DFT results

compound & symmetry & case & functional & result \\
\hline
Sr3PtIn3Sn2 & P-62m & -0.5% uniaxial strain along [0001] & r²SCAN & lattice constant a 7.829 Å; lattice constant c 4.706 Å; density 6.912 g/cm³; mean distance to the nearest neighbour 3.059 Å; shortest distance from Pt to its first shell of neighbours 2.960 Å; longest distance from Pt to its first shell of neighbours 3.164 Å \\
cubic Cs$_2$InBiBr$_6$ & Fm-3m, No. 225 & - & HSE & lattice constant a 11.90 Å; density 4.208 g/cm³; mean distance to the nearest neighbour 3.153 Å; shortest distance from Bi to its first shell of neighbours 2.859 Å; longest distance from Bi to its first shell of neighbours 2.859 Å \\